DFT results

According to r²SCAN, Ni5Cu2Al (Pbam) has an electrons per atom (filled shells, Ni 3d) of 8.9, a band centre from the Fermi level (filled shells, Ni 3d) of -1.78 eV, an electrons per atom (filled shells, Cu 3d) of 9.7, a band centre from the Fermi level (filled shells, Cu 3d) of -3.26 eV, an electrons per atom (filled shells, Al 3p) of 2.6 and a band centre from the Fermi level (filled shells, Al 3p) of -4.34 eV.

At the r²SCAN level, YSc4O (#63) shows an electrons per atom (filled shells, Y 4d) of 2.5, a band centre from the Fermi level (filled shells, Y 4d) of -0.93 eV, an electrons per atom (filled shells, Sc 3d) of 1.8, a band centre from the Fermi level (filled shells, Sc 3d) of -0.93 eV, an electrons per atom (filled shells, O 2p) of 5.0 and a band centre from the Fermi level (filled shells, O 2p) of -6.07 eV.